First-principles data

optB88-vdW//r²SCAN+rVV10 gives MoOCl4 adsorbed on a full inhibitor layer of ethanol (bound by EtOH → C2H5O* + ½ H2; 6.7 per nm²) on bare W(110) (1.48 nm² cell) (remark: not checked against measurements; the adsorbed precursor is ionized, so this holds only at about one per cell) a molecular E_ads, negative for exothermic adsorption of -2.17 eV. rev-vdW-DF2 predicts that the band of the Si-O stretch of OH bonded to Si (mixed with the motion of the slab's own bonds; one mode per cell) at the reacting site after the step O-HfCl3* + NH3 → O-HfCl2(NH2)* + HCl (earlier: HfCl4 binds at O-H and loses Cl as HCl) on α-cristobalite SiO2(101) with 4.9 single silanols per nm² (1.6 nm² cell) (remark: the product may have lower forms) has a ⟨d⟩ of the stretching bonds of 1.624 Å. DFT-r2SCAN predicts that sphalerite-structure AlN:(Ca,Ta) with 25 at.% Ca and 12.5 at.% Ta relative to all cations (stress-free, one quasi-random Al30Ca12Ta6N48 cell) (remark: not checked against measurements) has an E − E_wz of 53.0 meV per formula unit. r²SCAN+rVV10//rev-vdW-DF2 gives the SiH3SiH2 adsorbate on Ru(0001) precovered with acetylacetonate (acac) at an areal density of 1.9 nm⁻² (1.59 nm² cell, acac: acetylacetonate) (remark: the same calculation in rev-vdW-DF2 missed its lab check on clean surfaces; an adsorbate has partly split; an adsorbed state may be short-lived) a formation energy ΔE_f with respect to gaseous SiH4 and H2 of -4.75 eV. ωB97M-V//r²SCAN+rVV10 gives HBr adsorbed on the hydroxylated monoclinic HfO2 (-111) surface (2.3 terminal OH/nm² and 2.3 bridging OH/nm²) (coverage 0.76 per nm², intact) (remark: not checked against measurements; at best metastable, as a reacted form is lower in r2SCAN+rVV10) an E_ad (negative values indicate attraction to the surface) of -0.55 eV. r²SCAN+rVV10 predicts that the initially bare amorphous InGaZnO4 surface after substitution of 2 F for each of 7.7 O atoms per nm² (1.16 nm² cell) (remark: a rebuilt layer, which a real surface needn't reach; one patch of a glass that a learned potential made) has an E_HOMO of the slab's top half (vs. vacuum level) of -8.32 eV and an E_CBM − E_vac for the slab's top half of -4.91 eV. r²SCAN+rVV10 predicts that tetragonal (P42/nmc) HfO2 with Y on 12.5% of the cation sites, Si on 6.25% of the cation sites and compensating vacancies on 3.12% of the O sites (stress-free, one quasi-random Hf26Y4Si2O62 cell) has an effective number of nearest neighbors of Y of 7.4, a mean Y bond length of 2.303 Å, an effective number of nearest neighbors of Hf of 6.6, a mean Hf bond length of 2.133 Å, an effective number of nearest neighbors of Si of 4.0 and a mean Si bond length of 1.646 Å. binary-encounter-Bethe (BEB) theory on Hartree-Fock orbitals with an ωB97M-V threshold predicts that gaseous GaClBr2 (name: dibromochlorogallium) (remark: not checked against measurements) has an electron-impact TICS at 12 eV of 0.131 Å², an electron-impact TICS at 15 eV of 1.92 Å², an electron-impact TICS at 20 eV of 5.32 Å², an electron-impact TICS at 30 eV of 9.42 Å², an electron-impact TICS at 50 eV of 12.5 Å² and an electron-impact TICS at 70 eV of 12.9 Å². r²SCAN on r²SCAN+rVV10 geometries gives a C atom (bonded to 3 H and Sn; one of 4 alike) of gaseous tetramethyltin (SnMe4) (isolated molecule) a Bader atomic charge q(C) in the electronic ground state of -0.35 e and a q_Bader(C) with the core hole (hole charge included) of -1.24 e. r²SCAN ΔSCF on r²SCAN+rVV10 geometries gives a C atom (bonded to H and 2 C; one of 2 alike) of intact adsorbed Pt(MeCp)Me3 on bare Si(100) p(2×2) surface with tilted dimers (coverage 0.85 per nm²) (remark: not checked against measurements; partly dissociated, with a bond stretched by over 18%; at best metastable, as a reacted form is lower) an initial-state part of the C 1s shift (relative to C bonded to H, 2 C and Pt in gaseous Pt(MeCp)Me3, 1.42, 1.43 and 2.33 Å from its heavy neighbours) of 0.60 eV. LAK on r²SCAN geometries gives an O atom (bonded to 1 In, 1 Ga and 2 Zn at 1.96 to 2.17 Å) in amorphous In-Ga-Zn-O (In:Ga:Zn = 1:2:1) (defect-free, quenched sample 1) (remark: such values missed their lab check; a learned potential made the glass) a ¹⁷O quadrupole coupling constant (C_Q) of 3.46 MHz. ωB97X-D3(BJ) predicts that gaseous As(vinyl)2 (name: divinylarsenic) has a Hirshfeld charge of the arsenic atom of 0.15 e, a Hirshfeld charge on each vinyl ligand of -0.08 e, an integrated spin density on the As atom (Hirshfeld partitioning) of 0.67 and a Hirshfeld spin population on each vinyl ligand of 0.17. RPBE + Boltzmann transport with electron-phonon scattering predicts that B2 OsSi (remark: the same calculation in r2SCAN missed its lab check) has a resistivity due to electron-phonon scattering at 295 K of 4.91 uOhm cm and a phonon-limited electron mean free path at 295 K, calculated as ρλ divided by the phonon-limited resistivity of 31.2 nm. B2GP-PLYP-D3(BJ)//ωB97X-D3(BJ) gives the gas-phase EI fragmentation GeClBr2 + e⁻ → [GeBr2]⁺ + Cl + 2e⁻ (remark: not checked against measurements) a minimum energy thermochemically required for the reaction at 0 K of 11.59 eV. RPBE//rev-vdW-DF2 predicts that the reaction Ti(C6H6)(NH3)* → Ti(C6H6)* + NH3* on N/Ti-terminated TiN(100) (remark: this method puts whole depositions too far uphill) has a surface reaction energy ΔE, each adsorbate in its own cell of -0.18 eV. DFT-r2SCAN gives a V_Al center in AlAu (P21/m) (the 2e Al site whose nearest neighbor is Au at 2.61 Å, cell with β = 92°) a defect relaxation volume (240-site supercell) of -6.0 Å³ and a d_min(vacancy–Au) of 2.57 Å.